We ran r2SCAN+rVV10 on monoclinic aluminium niobate (under uniaxial strain of -1.6% in the [010] direction) and found that its hole mass (harmonic mean over directions) is 2.899 m_e. When Hf$_{2}$FeIn (P4/mmm) is calculated with DFT-PBEsol, the volume is 18.0 Å³/atom. When Ru$_{6}$AlSi (P4/mmm) is calculated with LAK, the density of states within about 0.2 eV of the Fermi level is 1.532 states/eV per atom. When HfZr$_{3}$Ti$_{3}$Tl (P3m1) is calculated with DFT (LDA), the density of states within about 0.4 eV of the Fermi level is 1.246 states/eV per atom. When Nb2VAu2 (I4/mmm) is calculated with PET-MAD-S 1.6 (machine-learned potential), the shear modulus (Hill average) is 42.32 GPa, the Young's modulus (Hill average) is 116.4 GPa, the elastic constant C11 is 200.4 GPa, the elastic constant C12 is 136.5 GPa, the elastic constant C13 is 132.1 GPa and the elastic constant C33 is 202.2 GPa. When Hg3RbNa2BiAs (P3m1) is calculated with PET-MAD-S 1.6 (machine-learned potential), the formation energy is -0.24 eV/atom. When Li$_{2}$HgSiSe$_{4}$ (Aem2) is calculated with SCAN+rVV10 (remark: doubtful: it includes the strain energy of another functional's geometry), the formation energy is -0.80 eV/atom. We ran OFR2 on AgCO3 (R-3c) (+2% biaxial strain in the (0001) plane) and found that its density of states within about 0.2 eV of the Fermi level is 0.484 states/eV per atom, its energy relative to the unstrained cell is 3.158 meV/atom and its mean in-plane stress, positive in tension is 2.428 GPa. When LiSc4Co2 (R-3m) is calculated with PBEsol+DMFT, the largest lasting moment of a d shell in the paramagnet is 0.024 μB, the largest instantaneous moment of a d shell is 1.381 μB and the mass enhancement of the quasiparticles is 1.043. We ran hybrid DFT (HSE06) on SnGe$_{5}$Se$_{5}$Te (P2/m) (at 1 GPa) and found that its calculated band gap is 0.00 eV. We ran DFT (r2SCAN) on ZnPb$_{4}$Se$_{5}$ (R$\bar{3}$m) and found that its mean electron effective mass is 0.21 m_e. When LuHBrI (P$\bar{3}$m1) is calculated with rev-vdW-DF2 (remark: without LO-TO splitting), the highest zone-center phonon frequency is 1040 cm-1.